First-principles data

Q: What does r²SCAN give for an O atom (neighbours Zn at 2.01 Å (which has 3 O), Ga at 2.02 Å (4 O), Zn at 2.08 Å (4 O), In at 2.19 Å (5 O); 2.51 Å from the defect) at an O vacancy holding one H (charge +1; as H on metal; the missing O was bonded to 1 In, 1 Ga and 1 Zn; nearest metals Ga at 1.8 Å, Zn at 1.9 Å, In at 2.2 Å, Zn at 3.2 Å and Ga at 3.2 Å) in amorphous InGaZnO4 (cooled at 270 K/ps) (remark: not checked against measurements; a learned potential made the glass; without the cell's charged background, about 0.2 eV higher per unit of positive charge; with the core hole its sign may differ)?
A: The ΔEB(O 1s, initial state) with respect to the pristine-film O average is 0.04 eV and the initial-state contribution to the O 1s binding energy shift, referenced to the same atom with no defect present is 0.54 eV.